DFT results

Lu1 Nb1 O8 Sc1 Ta1 in P2, No. 3 (biaxially strained by +4.5% in the (010) plane) was studied in GGA-PBE, where its m_h* (harmonic average over directions) equals 1.926 m0, its elastic strain energy equals 45.39 meV per atom and its mean in-plane stress σ_∥ (positive = tensile) equals 12.71 GPa.

Al1 Ga1 In2 O1 S5 in Cm, No. 8 was studied in mBJ (remark: doubtful), where its m_h* (harmonic average over directions) equals 1.398 m0.

Within PBE+D3, Al1 Cl8 Mg2 Tl1 in Cmmm, No. 65 (remark: doubtful) is found to have a m_h* (harmonic average over directions) of 0.843 m0.

Within GGA-PBE, K2 Na1 Nb3 S9 in P3m1, No. 156 is found to have a m_h* (harmonic average over directions) of 0.686 m0.

As2 B5 P3 in R3m, No. 160 (biaxially strained by +3% in the (0001) plane) was studied in GGA-PBEsol, where its m_h* (harmonic average over directions) equals 0.311 m0, its elastic strain energy equals 26.76 meV per atom and its mean in-plane stress σ_∥ (positive = tensile) equals 10.98 GPa.

vacancy-ordered double perovskite Rb2TeCl6 (biaxially strained by -3.6% in the (001) plane) was studied in GGA-PBE, where its m_h* (harmonic average over directions) equals 1.750 m0, its elastic strain energy equals 5.655 meV per atom and its mean in-plane stress σ_∥ (positive = tensile) equals -0.767 GPa.

Within GGA-PBEsol, Ta3NbO10 in Pmm2 (+2% biaxial strain in the (100) plane, other dimensions held) is found to have a m_h* (harmonic average over directions) of 1.819 m0, an elastic strain energy of 15.57 meV per atom and a mean in-plane stress σ_∥ (positive = tensile) of 9.435 GPa.

Within optB86b-vdW, Bi1 O6 Pb2 Sc1 in Imm2, No. 44 (remark: doubtful) is found to have a m_h* (harmonic average over directions) of 0.950 m0.

La1 Lu1 O3 in R-3c, No. 167 was studied in PW91, where its m_h* (harmonic average over directions) equals 0.881 m0.

Within r²SCAN, Mo3 S8 W1 in Imm2, No. 44 is found to have a m_h* (harmonic average over directions) of 0.663 m0.

Within rVV10, Al1 B1 Ga2 N4 in Cm, No. 8 (under an applied pressure of 3 GPa) (remark: doubtful) is found to have a m_h* (harmonic average over directions) of 0.777 m0.

Ge1 O8 Si1 Sn2 in I-4, No. 82 ((110)-plane biaxial strain: +1.6%, cell clamped out of plane) was studied in GGA-PBEsol (remark: doubtful), where its m_h* (harmonic average over directions) equals 8.691 m0.